When Mo at the coincidence interface of Cu(111) with N-terminated WC-type TaN(0001) (one solute atom per 0.66 nm², matched at 4:3 surface cells, rotated by 30°, TaN strained by -0.6% and -0.6%) is calculated with r²SCAN (remark: not checked against measurements; an idealized interface, with no sites tried inside the TaN; the two sides sheared, so it depends on the coverage; the fracture surfaces are metastable), the free-surface segregation energy of a solute from a substitutional site in bulk Cu to the TaN fracture surface (negative if bound) is -3.04 eV.